DFT results

According to DFT (r2SCAN), one impact of a neutral 25 eV He atom on Si(100)-(2×1), with one H on each dimer atom (incident along the normal, aimed at a point 0.1 Å from the highest Si atom, on a line that passes 0.58 Å from H 1.4 Å above the top and 0.10 Å from Si at the top, slab at 0 K) (remark: not checked against measurements; a longer run might end differently; one trajectory, not a mean) has a residual energy change ΔE (relaxed slab and departed species at rest minus unperturbed slab and free projectile) of 3.49 eV.